DFT results

According to r2SCAN, InGaTe₂ (I4/mcm, tetragonal) has an average volume per atom of 30.9 Å^3/atom. At the optB86b-vdW level, PbAl7 (P4/mmm) shows an average volume per atom of 18.9 Å^3/atom. At the r2SCAN level, HgZn2S3 (P3m1) (+1% biaxial strain in the (0001) plane) shows an electron effective mass m* of 0.15 m0. According to PBE, β-Y2Si2O7 (C2/m) has a minimum distance from Y to its nearest neighbors of 2.252 Å and a longest Y–neighbour distance in the first coordination sphere of 2.326 Å. According to PBEsol, SnSi₃ (Cmcm, orthorhombic) has a modulus of rigidity (Hill average) of 46.95 GPa, a Young's modulus (Voigt–Reuss–Hill average) of 116.7 GPa, a Poisson's ratio (Voigt–Reuss–Hill average) of 0.243, an estimated Vickers hardness (empirical correlation) of 7.089 GPa and a polycrystalline P-wave velocity of 6.178 km/s. At the GFN1-xTB (tight binding) level, Ge₃Si₁₁ (R3m, rhombohedral) (-0.5% uniaxial strain parallel to [0001]) shows a harmonic average of the effective mass of holes over crystal directions of 0.243 m0, a ΔE vs. the undeformed cell of 0.233 meV atom⁻¹ and a longitudinal stress in uniaxial tension (+) or compression (−) of -0.669 GPa. At the r2SCAN level, TiMn₃Ag₂O₈ (Cmc2₁, orthorhombic) shows a largest atomic spin magnetic moment of 3.760 Bohr magnetons. According to PET-OMat-S (machine-learned potential), Pb2SeTe (P-4m2) has an average volume per atom of 44.9 Å^3/atom. According to PBEsol, Pt2CuAl (P4/mmm) (+3.6% uniaxial strain along [001], other dimensions held) has a mean nearest-neighbour distance of 2.679 Å, a minimum distance from Cu to its nearest neighbors of 2.679 Å and a longest Cu–neighbour distance in the first coordination sphere of 2.789 Å. At the HSE06@PBE level, KH3F4 (R-3c) (+3% uniaxial strain along [1-100]) shows a calculated band gap E_g of 9.57 eV. At the HSE06@PBE level, a two-dimensional (2D) nanosheet of germanium monosulfide (in-plane ε_xx = ε_yy = +1.2%) shows a calculated E_g (direct) of 2.066 eV. At the PBE level, Sn2Pb3Si3 (R3m) (+1% biaxial strain in the (0001) plane) shows an ε_⊥ (normal to the (0001) plane) of -0.501 %.